Simulation summary

[DFT-r2SCAN] (20-25)-oriented Ir1 Ru3 Y2 surface (R-3m): surface energy per unit area = 2.15 J/m^2
[r²SCAN+rVV10] (112)-oriented ordered CdTe0.5Se0.5 surface (P-4m2): surface energy per unit area = 0.40 J/m^2